r2SCAN+rVV10 run on monoclinic CrSe3 [P2_1/c, #14] finished: effective hole mass parallel to b = 1.0 m_0, m_h at 17° to [001] = 1.3 m_0, effective mass of holes at 17° to the bc-plane normal = 4.1 m_0
r2SCAN run on orthorhombic Pt2Cu3Zn3 [Pmmm, #47] finished: occupation n_5d per Pt atom = 9.3, normalized first moment of the occupied Pt 5d projected density of states about E_F = -3.71 eV, occupation n_3d per Cu atom = 9.8, normalized first moment of the occupied Cu 3d projected density of states about E_F = -3.15 eV, occupation n_3d per Zn atom = 10, normalized first moment of the occupied Zn 3d projected density of states about E_F = -7.77 eV
r2SCAN run on monoclinic Sc3PdSn3 [C2/m, #12] finished: electric field gradient V_zz at Pd = 4.82 ×10²¹ V/m², Pd-site field-gradient asymmetry parameter = 0.12, absolute value of eQV_zz/h at the palladium nucleus = 76.9 MHz, highest zero-field quadrupole resonance frequency of the Pd nuclei = 23.0 MHz
r2SCAN run on monoclinic La4N2S3 [C2/c, #15] finished: C46 = -10.7 GPa